compound, symmetry, method, mean distance between the bismuth site and the 4 closest atoms [Å]
Be2Si2Bi3Sb, C2, r2SCAN, 2.607
Zn3BiI3 (zinc bismuth iodide), Pm, r2SCAN, 2.624
AgSn2Bi3, Cc, PBEsol, 2.884
InAl2P2Bi, Cm, r2SCAN, 2.738